Simulation summary

According to PET-OMAD-S (machine-learned potential), HgZn2SeTe2 (P3m1) (+3% biaxial strain parallel to (10-10)) has a V/N of 29.1 Å³ per atom.
At the DFT (LDA) level, LaTi2BiO6 (R32) (remark: doubtful: it includes the strain energy of another functional's geometry) shows a formation energy of -3.04 eV atom⁻¹.